{"formula": "tetragonal GeNiRhTi", "sg": "I-4m2, #119", "xc": "DFT (r2SCAN)", "reflectance at 450 nm [%]": 51, "reflectance at 550 nm [%]": 55, "reflectance at 633 nm [%]": 54, "reflectance at 650 nm [%]": 54}
{"formula": "monoclinic Ga3Mg3Ni", "sg": "C2/m, #12", "xc": "DFT (r2SCAN)", "reflectance at 450 nm [%]": 61, "reflectance at 550 nm [%]": 52, "reflectance at 633 nm [%]": 60, "reflectance at 650 nm [%]": 62}
{"formula": "trigonal C2Ga2MnNb3", "sg": "P3m1, #156", "xc": "DFT (r2SCAN)", "reflectance at 450 nm [%]": 49, "reflectance at 550 nm [%]": 49, "reflectance at 633 nm [%]": 50, "reflectance at 650 nm [%]": 50}
{"formula": "trigonal ordered Ta0.25Nb0.75Zn2", "sg": "P3m1, #156", "xc": "DFT (r2SCAN)", "reflectance at 450 nm [%]": 48, "reflectance at 550 nm [%]": 52, "reflectance at 633 nm [%]": 58, "reflectance at 650 nm [%]": 60}
{"formula": "trigonal Ga2InPd2", "sg": "P-3m1, #164", "xc": "DFT (r2SCAN)", "reflectance at 450 nm [%]": 55, "reflectance at 550 nm [%]": 59, "reflectance at 633 nm [%]": 57, "reflectance at 650 nm [%]": 56}
{"formula": "tetragonal IrMoNb2", "sg": "P4/mmm, #123", "xc": "DFT (r2SCAN)", "reflectance at 450 nm [%]": 58, "reflectance at 550 nm [%]": 63, "reflectance at 633 nm [%]": 69, "reflectance at 650 nm [%]": 69}
{"formula": "monoclinic B3CaMo", "sg": "P2_1/m, #11", "xc": "DFT (r2SCAN)", "reflectance at 450 nm [%]": 47, "reflectance at 550 nm [%]": 50, "reflectance at 633 nm [%]": 49, "reflectance at 650 nm [%]": 50}
{"formula": "In3Se4", "sg": "C2/m", "xc": "r²SCAN+rVV10", "reflectance at 450 nm [%]": 32, "reflectance at 550 nm [%]": 34, "reflectance at 633 nm [%]": 30, "reflectance at 650 nm [%]": 29}